First-principles data

VMoGe4 (P21/m) | PW91 | density of states within about 0.4 eV of the Fermi energy 0.459 states/eV per atom
Mo4SSeTe6, neutral Mo vacancy (V_Mo) (next to 2 Mo, 1 S and 5 Te) in a sheet, simulation box of 24 atoms | DFT (r2SCAN) | density of states within about 0.4 eV of the Fermi energy 0.347 states/eV per atom
FeIrCo12 (R-3) | DFT (LDA) | density of states within about 0.4 eV of the Fermi energy 1.421 states/eV per atom | spin polarization near the Fermi level -24.90 % | highest spin moment of any atom 2.428 Bohr magnetons
Al2As3Ga (C2/m), neutral As-on-Al antisite defect (As_Al), simulation box of 30 atoms | DFT (PBEsol) | density of states within about 0.4 eV of the Fermi energy 0.423 states/eV per atom